Simulation summary

tetragonal thallium indium selenide was studied in DFT-r2SCAN, where its electronic permittivity by r2SCAN equals 8.44.
Within r2SCAN+U, CsCr2F6 in C2/m is found to have an energy of formation of -2.99 eV/atom.